Computed values

| Compound | System | Method | Remark | ³¹P isotropic hyperfine interaction a_iso [MHz] | Axial hyperfine parameter b of phosphorus-31 (with A∥ = a + 2b) [MHz] |
|---|---|---|---|---|---|
| 3C-GaP | Ru_{Ga} center, charge -1, spin 1, about C3v symmetry, nucleus: P with 1 Ru at 2.27 Å and 3 Ga at 2.36 to 2.37 Å, 2.27 Å from the atom with the most spin | r²SCAN on HSE06 geometries | the ground state is unsure; the isotropic part lacks core polarization | -32.2 | -3.47 |